Calculated properties

Calculations on an ordered monolayer of the sulfonic acid C12H26O3S (R-SO3H → RSO3* + ½ H2, R = dodecyl) on Ag(111) (clean surface) with r2SCAN+rVV10 on rev-vdW-DF2 geometries (remark: this kind of calculation missed its lab check) yield a most stable coverage by energy per molecule (among 3.47, 3.97 and 4.63) of 4.63 molecules/nm².

With r2SCAN+rVV10 on rev-vdW-DF2 geometries, we obtain for an ordered monolayer of the alcohol C8H18O (R-OH → RO* + ½ H2, R = octyl) on unmodified NiAl (110) surface (remark: this kind of calculation missed its lab check) a coverage Γ with the lowest energy per adsorbed molecule (3.46 or 4.33) of 4.33 molecules/nm².

Calculations on an ordered monolayer of the carboxylic acid C19H38O2 (R-COOH → RCOO* + H*, R = octadecyl, H* on a surface anion) on bare RuO2(110) with rev-vdW-DF2 (remark: this kind of calculation missed its lab check; r2SCAN+rVV10's magnetism here may be an artefact; at one density or more, not every molecule is bonded to the surface; at one density or more, protons moved, so the layer isn't quite the equation's product; at one density or more, without spin, though the layer may be magnetic) yield a most stable coverage by energy per molecule (among 2.55, 3.4 and 5.1) of 2.55 molecules/nm².

Calculations on an ordered monolayer of the sulfonic acid C18H38O3S (R-SO3H → RSO3* + H*, R = octadecyl, H* on a surface anion) on clean rutile GeO₂ (110) surface with BEEF-vdW on rev-vdW-DF2 geometries (remark: this kind of calculation missed its lab check; sensitive to the slab's thickness; at one density or more, not every molecule is bonded to the surface; at one density or more, protons moved, so the layer isn't quite the equation's product) yield a most stable coverage by energy per molecule (among 2.8, 3.74 and 4.2) of 2.80 molecules/nm².

Calculations on an ordered monolayer of the sulfonic acid C6H6O3S (R-SO3H → RSO3* + H*, R = phenyl, H* on a surface anion) on clean β-Ga₂O₃(010) slab with rev-vdW-DF2 (remark: this kind of calculation missed its lab check) yield a most stable coverage by energy per molecule (among 1.46, 2.91 and 4.37) of 1.46 molecules/nm².

Calculations on an ordered monolayer of the carboxylic acid C7H6O2 (R-COOH → RCOO* + ½ H2, R = phenyl) on Ti(0001) (clean surface) with rev-vdW-DF2 (remark: this kind of calculation missed its lab check; r2SCAN+rVV10's magnetism here may be an artefact; at one density or more, a carboxylate has bent over, and binds through its carbon too; at one density or more, without spin, though the layer may be magnetic) yield a most stable coverage by energy per molecule (among 3.37, 3.85 and 4.49) of 3.37 molecules/nm².

Calculations on an ordered monolayer of the amine C8H19N (R-NH2 → RNH2*, R = octyl) on bare Al(111) with r2SCAN+rVV10 on rev-vdW-DF2 geometries (remark: this kind of calculation missed its lab check) yield a most stable coverage by energy per molecule (among 3.63, 4.15 and 4.84) of 3.63 molecules/nm².

Calculations on an ordered monolayer of the thiol C11H25NS (R-SH → RS* + H*, R = 11-aminoundecyl, H* on a surface anion) on clean rutile SnO₂ (110) surface with BEEF-vdW on rev-vdW-DF2 geometries (remark: this kind of calculation missed its lab check; sensitive to the slab's thickness) yield a most stable coverage by energy per molecule (among 2.33, 3.11 and 4.66) of 2.33 molecules/nm².

With BEEF-vdW on rev-vdW-DF2 geometries, we obtain for an ordered monolayer of the carboxylic acid C7H6O2 (R-COOH → RCOO* + H*, R = phenyl, H* on a surface anion) on clean wurtzite ZnO(101̄0) slab (remark: this kind of calculation missed its lab check) a most stable coverage by energy per molecule (among 2.39, 2.98 and 3.98) of 2.98 molecules/nm².

Calculations on an ordered monolayer of the sulfonic acid C4H10O3S (R-SO3H → RSO3* + H*, R = butyl, H* on a surface anion) on adsorbate-free monoclinic ZrO₂(1̄11) surface with r2SCAN+rVV10 on rev-vdW-DF2 geometries (remark: this kind of calculation missed its lab check) yield a coverage Γ with the lowest energy per adsorbed molecule (2.25 or 4.51) of 2.25 molecules/nm².

With optB88-vdW on rev-vdW-DF2 geometries, we obtain for an ordered monolayer of the thiol C11H25NS (R-SH → RS* + H*, R = 11-aminoundecyl, H* on a surface anion) on unmodified GaN (101̄0) surface (remark: this kind of calculation missed its lab check) a most stable coverage by energy per molecule (among 2.43, 3.04 and 4.06) of 4.06 molecules/nm².

Calculations on an ordered monolayer of the phosphonic acid C11H25O3P (R-PO(OH)2 → RPO3H* + ½ H2, R = undecyl) on unmodified RuAl (110) surface with r2SCAN+rVV10 on rev-vdW-DF2 geometries (remark: this kind of calculation missed its lab check; r2SCAN+rVV10's magnetism here may be an artefact) yield a coverage Γ with the lowest energy per adsorbed molecule (3.19 or 3.99) of 3.19 molecules/nm².

With BEEF-vdW on rev-vdW-DF2 geometries, we obtain for an ordered monolayer of the sulfonic acid C10H5F17O3S (R-SO3H → RSO3* + H*, R = 1H,1H,2H,2H-perfluorodecyl, H* on a surface anion) on clean anatase TiO₂(101) surface (remark: this kind of calculation missed its lab check) a most stable coverage by energy per molecule (among 2.07, 2.58 and 3.45) of 3.45 molecules/nm².

Calculations on an ordered monolayer of the carboxylic acid C7H6O2 (R-COOH → RCOO* + ½ H2, R = phenyl) on unmodified ZrN (100) surface with BEEF-vdW on rev-vdW-DF2 geometries (remark: this kind of calculation missed its lab check) yield a most stable coverage by energy per molecule (among 3.18, 3.82 and 4.77) of 3.82 molecules/nm².

Calculations on an ordered monolayer of the carboxylic acid C19H38O2 (R-COOH → RCOO* + ½ H2, R = octadecyl) on W(110) (clean surface) with BEEF-vdW on rev-vdW-DF2 geometries (remark: this kind of calculation missed its lab check; at one density or more, a carboxylate has bent over, and binds through its carbon too) yield a most stable coverage by energy per molecule (among 3.54, 4.04 and 4.72) of 3.54 molecules/nm².

With BEEF-vdW on rev-vdW-DF2 geometries, we obtain for an ordered monolayer of the alcohol C8H18O (R-OH → RO* + ½ H2, R = octyl) on Cu(100) (clean surface) (remark: this kind of calculation missed its lab check) a most stable coverage by energy per molecule (among 3.94, 4.51 and 5.26) of 3.94 molecules/nm².